Simulation summary

WAlO4 (Cmmm), +1.5% strain along the [010] axis, no transverse cell relaxation; DFT (PBEsol); DOS within ~0.2 eV of E_F 0.228 states/eV per atom; E_strain 2.950 meV per atom; axial stress under uniaxial loading (tensile positive) 6.115 GPa
Li4Zn3 (I4/mmm), lattice fixed to that of Ag4Zn3; r2SCAN meta-GGA; DOS within ~0.2 eV of E_F 0.309 states/eV per atom
SbBSe (R-3m), +3% (0001) biaxial strain; r²SCAN-L; DOS within ~0.2 eV of E_F 0.145 states/eV per atom
Ni2Ti3Cu3Al2 (Pm); PBEsol+SOC; DOS within ~0.2 eV of E_F 0.943 states/eV per atom; maximum spin magnetic moment on a single atom 0.390 μB; largest orbital moment magnitude on any atom 0.004 μB